Computed values

La2Pd3Si [R-3m], spin-orbit: if heavy
functional: r²SCAN
resistivity at 300 K of a square wire 8 nm wide in r2SCAN, with any correction for spin-orbit coupling: 46.8 μΩ cm

ZrMg2 [C2/m]
functional: r²SCAN
resistivity at 300 K of a square wire 8 nm wide in r2SCAN, with any correction for spin-orbit coupling: 49.8 μΩ cm
Drude lifetime of the electrons at 300 K in r2SCAN, with any correction for spin-orbit coupling: 11.7 fs
phonon-limited resistivity at 77 K by Ziman's formula in r2SCAN, with any correction for spin-orbit coupling: 5.92 μΩ cm
plasma energy in r2SCAN, with any correction for spin-orbit coupling: 3.38 eV
rise of the phonon-limited resistivity with temperature at 300 K: 0.361 % per K
ratio of the highest to the lowest resistivity by direction in r2SCAN, with any correction for spin-orbit coupling: 1.21

Pd4ErCa3 [Im-3m], spin-orbit: if heavy
functional: r²SCAN
resistivity at 300 K of a square wire 8 nm wide in r2SCAN, with any correction for spin-orbit coupling: 22.6 μΩ cm

GaTi2C MAX phase
functional: r²SCAN
resistivity at 300 K of a square wire 8 nm wide in r2SCAN, with any correction for spin-orbit coupling: 19.3 μΩ cm
Drude lifetime of the electrons at 300 K in r2SCAN, with any correction for spin-orbit coupling: 22.3 fs
phonon-limited resistivity at 77 K by Ziman's formula in r2SCAN, with any correction for spin-orbit coupling: 1.55 μΩ cm
plasma energy in r2SCAN, with any correction for spin-orbit coupling: 3.87 eV
rise of the phonon-limited resistivity with temperature at 300 K in r2SCAN, with any correction for spin-orbit coupling: 0.419 % per K
ratio of the highest to the lowest resistivity by direction: 4.91

GaSc4S3 [I4/mmm]
functional: r²SCAN
resistivity at 300 K of a square wire 8 nm wide in r2SCAN, with any correction for spin-orbit coupling: 51.1 μΩ cm
Drude lifetime of the electrons at 300 K: 17.9 fs
phonon-limited resistivity at 77 K by Ziman's formula in r2SCAN, with any correction for spin-orbit coupling: 2.36 μΩ cm
plasma energy in r2SCAN: 3.39 eV
rise of the phonon-limited resistivity with temperature at 300 K in r2SCAN, with any correction for spin-orbit coupling: 0.391 % per K
ratio of the highest to the lowest resistivity by direction in r2SCAN, with any correction for spin-orbit coupling: 1.02

Zr4NbC5 [C2/m], spin-orbit: if heavy
functional: r²SCAN
resistivity at 300 K of a square wire 8 nm wide in r2SCAN, with any correction for spin-orbit coupling: 42.1 μΩ cm

Rh3LaGe2 [P6_3/mmc]
functional: r²SCAN
resistivity at 300 K of a square wire 8 nm wide in r2SCAN, with any correction for spin-orbit coupling: 38.6 μΩ cm
Drude lifetime of the electrons at 300 K in r2SCAN, with any correction for spin-orbit coupling: 7.7 fs
phonon-limited resistivity at 77 K by Ziman's formula in r2SCAN, with any correction for spin-orbit coupling: 6.32 μΩ cm
plasma energy in r2SCAN: 4.49 eV
rise of the phonon-limited resistivity with temperature at 300 K in r2SCAN, with any correction for spin-orbit coupling: 0.348 % per K
ratio of the highest to the lowest resistivity by direction in r2SCAN, with any correction for spin-orbit coupling: 2.25

Ti6C3O2 [C2/m]
functional: r²SCAN
resistivity at 300 K of a square wire 8 nm wide in r2SCAN, with any correction for spin-orbit coupling: 45.8 μΩ cm
Drude lifetime of the electrons at 300 K in r2SCAN, with any correction for spin-orbit coupling: 19.4 fs
phonon-limited resistivity at 77 K by Ziman's formula in r2SCAN, with any correction for spin-orbit coupling: 1.52 μΩ cm
plasma energy in r2SCAN, with any correction for spin-orbit coupling: 2.95 eV
rise of the phonon-limited resistivity with temperature at 300 K in r2SCAN, with any correction for spin-orbit coupling: 0.475 % per K
ratio of the highest to the lowest resistivity by direction in r2SCAN, with any correction for spin-orbit coupling: 1.47

ZnTi3N [Cmcm]
functional: r²SCAN
resistivity at 300 K of a square wire 8 nm wide in r2SCAN, with any correction for spin-orbit coupling: 28.9 μΩ cm
Drude lifetime of the electrons at 300 K in r2SCAN, with any correction for spin-orbit coupling: 10.5 fs
phonon-limited resistivity at 77 K by Ziman's formula in r2SCAN, with any correction for spin-orbit coupling: 4.48 μΩ cm
plasma energy in r2SCAN, with any correction for spin-orbit coupling: 3.25 eV
rise of the phonon-limited resistivity with temperature at 300 K in r2SCAN, with any correction for spin-orbit coupling: 0.401 % per K
ratio of the highest to the lowest resistivity by direction in r2SCAN, with any correction for spin-orbit coupling: 6.02

Mn5Si3-type Zr5Si3 [P63/mcm]
functional: r²SCAN
resistivity at 300 K of a square wire 8 nm wide in r2SCAN, with any correction for spin-orbit coupling: 33.7 μΩ cm
Drude lifetime of the electrons at 300 K in r2SCAN, with any correction for spin-orbit coupling: 16.2 fs
phonon-limited resistivity at 77 K by Ziman's formula in r2SCAN, with any correction for spin-orbit coupling: 5.11 μΩ cm
plasma energy in r2SCAN, with any correction for spin-orbit coupling: 2.80 eV
rise of the phonon-limited resistivity with temperature at 300 K: 0.375 % per K
ratio of the highest to the lowest resistivity by direction in r2SCAN, with any correction for spin-orbit coupling: 2.04

Ba4Nb3O10 [I4/mmm]
functional: r²SCAN
resistivity at 300 K of a square wire 8 nm wide in r2SCAN, with any correction for spin-orbit coupling: 23.0 μΩ cm
Drude lifetime of the electrons at 300 K: 20.0 fs
phonon-limited resistivity at 77 K by Ziman's formula in r2SCAN, with any correction for spin-orbit coupling: 1.37 μΩ cm
plasma energy in r2SCAN: 3.48 eV
rise of the phonon-limited resistivity with temperature at 300 K in r2SCAN, with any correction for spin-orbit coupling: 0.476 % per K
ratio of the highest to the lowest resistivity by direction in r2SCAN, with any correction for spin-orbit coupling: 7.90

In2PdSr [Cmcm], spin-orbit: if heavy
functional: r²SCAN
resistivity at 300 K of a square wire 8 nm wide in r2SCAN, with any correction for spin-orbit coupling: 31.7 μΩ cm

Ti5Ge3 [P63/mcm]
functional: r²SCAN
resistivity at 300 K of a square wire 8 nm wide in r2SCAN, with any correction for spin-orbit coupling: 45.0 μΩ cm
Drude lifetime of the electrons at 300 K: 15.4 fs
phonon-limited resistivity at 77 K by Ziman's formula in r2SCAN, with any correction for spin-orbit coupling: 6.81 μΩ cm
plasma energy in r2SCAN: 2.38 eV
rise of the phonon-limited resistivity with temperature at 300 K in r2SCAN, with any correction for spin-orbit coupling: 0.381 % per K
ratio of the highest to the lowest resistivity by direction in r2SCAN, with any correction for spin-orbit coupling: 2.09

GaAgLi3 [P2_1/m]
functional: r²SCAN
resistivity at 300 K of a square wire 8 nm wide in r2SCAN, with any correction for spin-orbit coupling: 26.5 μΩ cm
Drude lifetime of the electrons at 300 K in r2SCAN, with any correction for spin-orbit coupling: 11.8 fs
phonon-limited resistivity at 77 K by Ziman's formula in r2SCAN, with any correction for spin-orbit coupling: 2.88 μΩ cm
plasma energy in r2SCAN, with any correction for spin-orbit coupling: 4.84 eV
rise of the phonon-limited resistivity with temperature at 300 K in r2SCAN, with any correction for spin-orbit coupling: 0.372 % per K
ratio of the highest to the lowest resistivity by direction in r2SCAN, with any correction for spin-orbit coupling: 2.37

Rh3Y2La2 [C2/m], spin-orbit: if heavy
functional: r²SCAN
resistivity at 300 K of a square wire 8 nm wide in r2SCAN, with any correction for spin-orbit coupling: 55.4 μΩ cm

C54 TiSi2 [Fddd]
functional: r²SCAN
resistivity at 300 K of a square wire 8 nm wide in r2SCAN, with any correction for spin-orbit coupling: 22.4 μΩ cm
Drude lifetime of the electrons at 300 K in r2SCAN, with any correction for spin-orbit coupling: 15.5 fs
phonon-limited resistivity at 77 K by Ziman's formula: 0.73 μΩ cm
plasma energy in r2SCAN, with any correction for spin-orbit coupling: 5.32 eV
rise of the phonon-limited resistivity with temperature at 300 K in r2SCAN, with any correction for spin-orbit coupling: 0.424 % per K
ratio of the highest to the lowest resistivity by direction in r2SCAN, with any correction for spin-orbit coupling: 1.13

Cd2Pd15La2 [R-3m], spin-orbit: if heavy
functional: r²SCAN
resistivity at 300 K of a square wire 8 nm wide in r2SCAN, with any correction for spin-orbit coupling: 79.1 μΩ cm

InTi2C [P6_3/mmc]
functional: r²SCAN
resistivity at 300 K of a square wire 8 nm wide in r2SCAN, with any correction for spin-orbit coupling: 18.4 μΩ cm
Drude lifetime of the electrons at 300 K in r2SCAN, with any correction for spin-orbit coupling: 31.4 fs
phonon-limited resistivity at 77 K by Ziman's formula in r2SCAN, with any correction for spin-orbit coupling: 1.05 μΩ cm
plasma energy in r2SCAN: 3.62 eV
rise of the phonon-limited resistivity with temperature at 300 K in r2SCAN, with any correction for spin-orbit coupling: 0.430 % per K
ratio of the highest to the lowest resistivity by direction in r2SCAN, with any correction for spin-orbit coupling: 4.82

ScBC [P6_3/mmc]
functional: r²SCAN
resistivity at 300 K of a square wire 8 nm wide in r2SCAN, with any correction for spin-orbit coupling: 22.0 μΩ cm
Drude lifetime of the electrons at 300 K in r2SCAN, with any correction for spin-orbit coupling: 34.5 fs
phonon-limited resistivity at 77 K by Ziman's formula in r2SCAN, with any correction for spin-orbit coupling: 0.16 μΩ cm
plasma energy in r2SCAN, with any correction for spin-orbit coupling: 4.69 eV
rise of the phonon-limited resistivity with temperature at 300 K in r2SCAN, with any correction for spin-orbit coupling: 0.561 % per K
ratio of the highest to the lowest resistivity by direction: 1.14

Rh2V [Pnma]
functional: r²SCAN
resistivity at 300 K of a square wire 8 nm wide in r2SCAN, with any correction for spin-orbit coupling: 71.4 μΩ cm
Drude lifetime of the electrons at 300 K in r2SCAN, with any correction for spin-orbit coupling: 7.3 fs
phonon-limited resistivity at 77 K by Ziman's formula in r2SCAN, with any correction for spin-orbit coupling: 12.17 μΩ cm
plasma energy in r2SCAN, with any correction for spin-orbit coupling: 2.97 eV
rise of the phonon-limited resistivity with temperature at 300 K: 0.361 % per K
ratio of the highest to the lowest resistivity by direction in r2SCAN, with any correction for spin-orbit coupling: 1.53

Ti4CN [P2_1/c]
functional: r²SCAN
resistivity at 300 K of a square wire 8 nm wide in r2SCAN, with any correction for spin-orbit coupling: 44.9 μΩ cm
Drude lifetime of the electrons at 300 K in r2SCAN, with any correction for spin-orbit coupling: 13.4 fs
phonon-limited resistivity at 77 K by Ziman's formula in r2SCAN, with any correction for spin-orbit coupling: 2.10 μΩ cm
plasma energy in r2SCAN, with any correction for spin-orbit coupling: 3.50 eV
rise of the phonon-limited resistivity with temperature at 300 K in r2SCAN, with any correction for spin-orbit coupling: 0.439 % per K
ratio of the highest to the lowest resistivity by direction in r2SCAN, with any correction for spin-orbit coupling: 1.35

MgLi8 [R-3], spin-orbit: if heavy
functional: r²SCAN
resistivity at 300 K of a square wire 8 nm wide in r2SCAN, with any correction for spin-orbit coupling: 30.8 μΩ cm

Sc8C3N [R-3m]
functional: r²SCAN
resistivity at 300 K of a square wire 8 nm wide in r2SCAN, with any correction for spin-orbit coupling: 42.1 μΩ cm
Drude lifetime of the electrons at 300 K in r2SCAN, with any correction for spin-orbit coupling: 31.1 fs
phonon-limited resistivity at 77 K by Ziman's formula: 2.03 μΩ cm
plasma energy in r2SCAN, with any correction for spin-orbit coupling: 2.29 eV
rise of the phonon-limited resistivity with temperature at 300 K in r2SCAN, with any correction for spin-orbit coupling: 0.448 % per K
ratio of the highest to the lowest resistivity by direction in r2SCAN, with any correction for spin-orbit coupling: 5.28

YZrN2 [R-3m]
functional: r²SCAN
resistivity at 300 K of a square wire 8 nm wide in r2SCAN, with any correction for spin-orbit coupling: 28.5 μΩ cm
Drude lifetime of the electrons at 300 K in r2SCAN, with any correction for spin-orbit coupling: 9.4 fs
phonon-limited resistivity at 77 K by Ziman's formula in r2SCAN, with any correction for spin-orbit coupling: 0.82 μΩ cm
plasma energy in r2SCAN, with any correction for spin-orbit coupling: 6.16 eV
rise of the phonon-limited resistivity with temperature at 300 K in r2SCAN, with any correction for spin-orbit coupling: 0.468 % per K
ratio of the highest to the lowest resistivity by direction in r2SCAN, with any correction for spin-orbit coupling: 1.12

Sc2PdCu2 [I4/mmm]
functional: r²SCAN
resistivity at 300 K of a square wire 8 nm wide in r2SCAN, with any correction for spin-orbit coupling: 17.0 μΩ cm
Drude lifetime of the electrons at 300 K in r2SCAN, with any correction for spin-orbit coupling: 17.1 fs
phonon-limited resistivity at 77 K by Ziman's formula in r2SCAN, with any correction for spin-orbit coupling: 2.46 μΩ cm
plasma energy in r2SCAN, with any correction for spin-orbit coupling: 4.48 eV
rise of the phonon-limited resistivity with temperature at 300 K: 0.358 % per K
ratio of the highest to the lowest resistivity by direction in r2SCAN, with any correction for spin-orbit coupling: 2.51

Ba2In7Ge [P-4m2]
functional: r²SCAN
resistivity at 300 K of a square wire 8 nm wide in r2SCAN, with any correction for spin-orbit coupling: 42.5 μΩ cm
Drude lifetime of the electrons at 300 K in r2SCAN, with any correction for spin-orbit coupling: 9.6 fs
phonon-limited resistivity at 77 K by Ziman's formula in r2SCAN, with any correction for spin-orbit coupling: 7.26 μΩ cm
plasma energy in r2SCAN, with any correction for spin-orbit coupling: 3.99 eV
rise of the phonon-limited resistivity with temperature at 300 K in r2SCAN, with any correction for spin-orbit coupling: 0.340 % per K
ratio of the highest to the lowest resistivity by direction in r2SCAN, with any correction for spin-orbit coupling: 7.21

Al3MgLa2 [R-3m]
functional: r²SCAN
resistivity at 300 K of a square wire 8 nm wide in r2SCAN, with any correction for spin-orbit coupling: 49.1 μΩ cm
Drude lifetime of the electrons at 300 K in r2SCAN, with any correction for spin-orbit coupling: 9.3 fs
phonon-limited resistivity at 77 K by Ziman's formula in r2SCAN, with any correction for spin-orbit coupling: 5.91 μΩ cm
plasma energy in r2SCAN, with any correction for spin-orbit coupling: 3.92 eV
rise of the phonon-limited resistivity with temperature at 300 K in r2SCAN, with any correction for spin-orbit coupling: 0.358 % per K
ratio of the highest to the lowest resistivity by direction in r2SCAN, with any correction for spin-orbit coupling: 1.75

Sc4YO [Cmcm]
functional: r²SCAN
resistivity at 300 K of a square wire 8 nm wide in r2SCAN, with any correction for spin-orbit coupling: 85.9 μΩ cm
Drude lifetime of the electrons at 300 K in r2SCAN, with any correction for spin-orbit coupling: 8.5 fs
phonon-limited resistivity at 77 K by Ziman's formula in r2SCAN, with any correction for spin-orbit coupling: 18.01 μΩ cm
plasma energy in r2SCAN, with any correction for spin-orbit coupling: 2.25 eV
rise of the phonon-limited resistivity with temperature at 300 K: 0.364 % per K
ratio of the highest to the lowest resistivity by direction in r2SCAN, with any correction for spin-orbit coupling: 2.11

Al3Zr2 [Fdd2], spin-orbit: if heavy
functional: r²SCAN
resistivity at 300 K of a square wire 8 nm wide in r2SCAN, with any correction for spin-orbit coupling: 38.1 μΩ cm

β-Nb2N
functional: r²SCAN
resistivity at 300 K of a square wire 8 nm wide in r2SCAN, with any correction for spin-orbit coupling: 37.7 μΩ cm
Drude lifetime of the electrons at 300 K in r2SCAN, with any correction for spin-orbit coupling: 9.9 fs
phonon-limited resistivity at 77 K by Ziman's formula in r2SCAN, with any correction for spin-orbit coupling: 4.22 μΩ cm
plasma energy in r2SCAN, with any correction for spin-orbit coupling: 3.89 eV
rise of the phonon-limited resistivity with temperature at 300 K in r2SCAN, with any correction for spin-orbit coupling: 0.385 % per K
ratio of the highest to the lowest resistivity by direction in r2SCAN, with any correction for spin-orbit coupling: 1.35

ScCa5O6 [C2/m]
functional: r²SCAN
resistivity at 300 K of a square wire 8 nm wide in r2SCAN, with any correction for spin-orbit coupling: 55.8 μΩ cm
Drude lifetime of the electrons at 300 K: 19.6 fs
phonon-limited resistivity at 77 K by Ziman's formula in r2SCAN, with any correction for spin-orbit coupling: 0.98 μΩ cm
plasma energy in r2SCAN: 3.10 eV
rise of the phonon-limited resistivity with temperature at 300 K in r2SCAN, with any correction for spin-orbit coupling: 0.463 % per K
ratio of the highest to the lowest resistivity by direction in r2SCAN, with any correction for spin-orbit coupling: 1.27

Sc5SiSe4 [I4/m]
functional: r²SCAN
resistivity at 300 K of a square wire 8 nm wide in r2SCAN, with any correction for spin-orbit coupling: 30.6 μΩ cm
Drude lifetime of the electrons at 300 K in r2SCAN, with any correction for spin-orbit coupling: 10.6 fs
phonon-limited resistivity at 77 K by Ziman's formula in r2SCAN, with any correction for spin-orbit coupling: 3.62 μΩ cm
plasma energy in r2SCAN, with any correction for spin-orbit coupling: 4.08 eV
rise of the phonon-limited resistivity with temperature at 300 K in r2SCAN, with any correction for spin-orbit coupling: 0.374 % per K
ratio of the highest to the lowest resistivity by direction in r2SCAN, with any correction for spin-orbit coupling: 1.60